| Crystal | Space group | Case | Functional | Remark | Result |
|---|---|---|---|---|---|
| BaCa2Cu2Ga2 | R-3m | - | PET-OMat-S (machine-learned potential) | - | G_Hill 15.20 GPa; E_VRH 39.44 GPa; c11 66.04 GPa; c12 35.58 GPa; c13 18.92 GPa; c33 35.98 GPa |
| Mn2SiGe | P21 | - | PET-OMat-S (machine-learned potential) | - | G_Hill 96.20 GPa; E_VRH 223.2 GPa; Poisson's ratio (Voigt–Reuss–Hill average) 0.160; longitudinal sound velocity vl (polycrystalline) 5.845 km s⁻¹; polycrystalline shear wave velocity 3.718 km s⁻¹; ΘD (elastic) 523.5 K |
| Pb4CdS2Se3 | R3m | - | PET-OMat-S (machine-learned potential) | - | G_Hill 16.82 GPa; E_VRH 45.34 GPa; c11 66.14 GPa; c12 41.65 GPa; c13 39.34 GPa; c33 73.05 GPa |
| Pb2Te3 | P1 | - | SevenNet-l3i5 (machine-learned potential) | - | G_Hill 7.72 GPa; E_VRH 20.21 GPa; Poisson's ratio (Voigt–Reuss–Hill average) 0.308; longitudinal sound velocity vl (polycrystalline) 1.938 km s⁻¹; polycrystalline shear wave velocity 1.020 km s⁻¹; ΘD (elastic) 103.2 K |
| Zr3GaC | Cmcm | - | MACE-MPA-0 (machine-learned potential) | - | G_Hill 71.51 GPa; E_VRH 181.2 GPa; Poisson's ratio (Voigt–Reuss–Hill average) 0.267; longitudinal sound velocity vl (polycrystalline) 5.774 km s⁻¹; polycrystalline shear wave velocity 3.254 km s⁻¹; ΘD (elastic) 415.3 K |
| Pt4Ru5 | I4/mmm | - | PET-OMat-S (machine-learned potential) | - | G_Hill 110.7 GPa; E_VRH 291.6 GPa; c11 494.4 GPa; c12 115.8 GPa; c13 202.2 GPa; c33 372.5 GPa |
| Mg2CrN3 | C2/c | - | r2SCAN | - | G_Hill 76.78 GPa; E_VRH 198.4 GPa; largest local spin magnetic moment μ_spin 1.025 μB; Poisson's ratio (Voigt–Reuss–Hill average) 0.292; longitudinal sound velocity vl (polycrystalline) 8.538 km s⁻¹; polycrystalline shear wave velocity 4.625 km s⁻¹ |
| Fe5Co2Ni | P4/mmm | - | MEAM (force field) | - | G_Hill 69.36 GPa; E_VRH 186.3 GPa; highest Gamma-point phonon wavenumber of the calculated cell 300.8 cm⁻¹; energy relative to the I4/mmm ordering 7.494 meV atom⁻¹; Poisson's ratio (Voigt–Reuss–Hill average) 0.343 |
| HfCu2Zn | P4/mmm | - | MACE-MPA-0 (machine-learned potential) | - | G_Hill 28.88 GPa; E_VRH 78.30 GPa; c11 120.8 GPa; c12 81.67 GPa; c13 85.77 GPa; c33 88.09 GPa |
| Y6Sc2O | Fm-3m | - | MACE-MPA-0 (machine-learned potential) | - | G_Hill 25.80 GPa; E_VRH 66.94 GPa; c11 70.87 GPa; c12 47.11 GPa; c44 43.06 GPa; Poisson's ratio (Voigt–Reuss–Hill average) 0.297 |
| Cs2CeCl6 | P-3m1 | - | PBEsol | - | G_Hill 6.61 GPa; E_VRH 17.07 GPa; c11 25.79 GPa; c12 9.87 GPa; c13 8.03 GPa |
| LiMgSc8Cd2Zn4 | P2/m | - | PET-OMat-S (machine-learned potential) | - | G_Hill 29.64 GPa; E_VRH 76.47 GPa; Poisson's ratio (Voigt–Reuss–Hill average) 0.290; longitudinal sound velocity vl (polycrystalline) 4.743 km s⁻¹; polycrystalline shear wave velocity 2.579 km s⁻¹; ΘD (elastic) 313.3 K |
| Na2BrI | P4/mmm | - | PBEsol | - | G_Hill 10.56 GPa; E_VRH 26.84 GPa; ΔE (vs. Imma phase) 5.86 meV atom⁻¹; Poisson's ratio (Voigt–Reuss–Hill average) 0.272; longitudinal sound velocity vl (polycrystalline) 3.077 km s⁻¹ |
| Hg3ZnS2Te2 | P3m1 | on the lattice of Cd3ZnS2Te2 | PBEsol | - | G_Hill 13.39 GPa; E_VRH 37.28 GPa; c11 76.25 GPa; c12 48.54 GPa; c13 42.29 GPa; c33 99.53 GPa |
| CaAgTeI | R-3m | - | PET-MAD-S 1.6+D3(BJ) (machine-learned potential) | - | G_Hill 10.47 GPa; E_VRH 27.43 GPa; c11 48.85 GPa; c12 21.17 GPa; c13 14.07 GPa; c33 29.48 GPa |
| BaAg2AlTe4 | I-42m | - | PET-MAD-S 1.6 (machine-learned potential) | - | G_Hill 13.83 GPa; E_VRH 36.75 GPa; c11 70.19 GPa; c12 41.16 GPa; c13 22.79 GPa; c33 36.72 GPa |
| La2CoCrO6 | R-3 | - | PBEsol | - | G_Hill 85.42 GPa; E_VRH 224.4 GPa; c11 306.8 GPa; c12 158.7 GPa; c13 139.3 GPa; c33 316.1 GPa |
| Co2Ag2Cu | R3m | - | EAM (force field) | - | G_Hill 44.13 GPa; E_VRH 120.0 GPa; c11 215.6 GPa; c12 110.5 GPa; c13 98.26 GPa; c33 234.1 GPa |
| Mg3GeO | Pm-3m | - | PBEsol | - | G_Hill 60.71 GPa; E_VRH 145.3 GPa; c11 161.0 GPa; c12 39.43 GPa; c44 60.65 GPa; Poisson's ratio (Voigt–Reuss–Hill average) 0.197 |
| In2Ga2PSb3 | P3m1 | on the lattice of In2Ga2AsSb3 | PET-OMat-S (machine-learned potential) | - | G_Hill 19.49 GPa; E_VRH 49.74 GPa; c11 60.87 GPa; c12 27.02 GPa; c13 19.56 GPa; c33 80.31 GPa |
| La2Pt4Al3Si | P-4m2 | - | PET-OMat-S (machine-learned potential) | - | G_Hill 18.57 GPa; E_VRH 52.95 GPa; c11 167.2 GPa; c12 74.99 GPa; c13 105.2 GPa; c33 166.9 GPa |
| Mg5ZnSTe5 | P3m1 | - | PET-OMat-S+D3(BJ) (machine-learned potential) | - | G_Hill 12.07 GPa; E_VRH 32.96 GPa; c11 57.43 GPa; c12 34.20 GPa; c13 29.23 GPa; c33 67.35 GPa |
| Ba2TiNbO6 | P4/mmm | - | SevenNet-l3i5 (machine-learned potential) | - | G_Hill 83.06 GPa; E_VRH 211.6 GPa; c11 263.2 GPa; c12 98.24 GPa; c13 100.5 GPa; c33 277.7 GPa |
| BaV5O8 | P4/m | - | PET-MAD-S 1.6 (machine-learned potential) | - | G_Hill 106.5 GPa; E_VRH 269.7 GPa; c11 295.1 GPa; c12 135.3 GPa; c13 96.46 GPa; c33 513.1 GPa |
| WAl4 | I4/m | - | PET-MAD-S 1.6 (machine-learned potential) | doubtful: the cell is unstable against strain in DFT | G_Hill 86.29 GPa; E_VRH 211.6 GPa; c11 226.3 GPa; c12 69.92 GPa; c13 79.32 GPa; c33 251.9 GPa |
| Ti5Ga3 | Cmmm | - | PET-MAD-S 1.6 (machine-learned potential) | - | G_Hill 31.38 GPa; E_VRH 85.64 GPa; Poisson's ratio (Voigt–Reuss–Hill average) 0.365; longitudinal sound velocity vl (polycrystalline) 5.030 km s⁻¹; polycrystalline shear wave velocity 2.321 km s⁻¹; ΘD (elastic) 309.1 K |
| Rb2SCl4 | I4/mmm | - | r2SCAN | - | G_Hill 7.32 GPa; E_VRH 18.43 GPa; c11 21.37 GPa; c12 6.98 GPa; c13 8.82 GPa |
| Mg2Hg5Se2Te5 | R3m | - | PET-OMat-S (machine-learned potential) | - | G_Hill 14.24 GPa; E_VRH 37.61 GPa; c11 58.78 GPa; c12 24.81 GPa; c13 22.31 GPa; c33 57.97 GPa |
| Cu3AgAl4O8 | R-3m | - | SevenNet-0 (machine-learned potential) | - | G_Hill 64.89 GPa; E_VRH 171.8 GPa; c11 254.6 GPa; c12 77.86 GPa; c13 89.05 GPa; c33 518.1 GPa |
| FeAl6Ge2 | P-62m | - | MACE-MPA-0 (machine-learned potential) | - | G_Hill 23.45 GPa; E_VRH 64.39 GPa; c11 119.6 GPa; c12 77.88 GPa; c13 65.50 GPa; c33 106.9 GPa |
| AgLi2LaBi2 | P-3m1 | - | PBEsol | - | G_Hill 14.83 GPa; E_VRH 40.39 GPa; c11 92.46 GPa; c12 24.85 GPa; c13 30.43 GPa; c33 81.02 GPa |
| Ta3AgAu | Fmm2 | Fmm2 order | PET-OMAD-S (machine-learned potential) | - | G_Hill 61.54 GPa; E_VRH 165.9 GPa; highest Gamma-point phonon wavenumber of the calculated cell 182.6 cm⁻¹; energy relative to the I4mm ordering -1.675 meV atom⁻¹; Poisson's ratio (Voigt–Reuss–Hill average) 0.348; longitudinal sound velocity vl (polycrystalline) 4.013 km s⁻¹ |